* low-density a-InGaZnO4 model with ρ = 5.53 g·cm⁻³, O atom (neighbours In at 2.03 Å (which has 5 O), In at 2.09 Å (6 O), In at 2.16 Å (4 O); 3.35 Å from the defect) at an O vacancy (charge 0; the missing O was bonded to 3 In and 1 Ga; nearest metals In at 1.7 Å, Ga at 1.8 Å, In at 2.4 Å, In at 2.6 Å and Zn at 3.3 Å), 1 eV line broadening, absolute energy scale set by the measured peak of ZnO: r2SCAN with a full core hole (remark: not checked against measurements; a learned potential made the glass) O K-edge σ_abs at peak 1 of 2 1.19 Mb, O K-edge XAS peak cross-section (peak 2 of 2) 0.67 Mb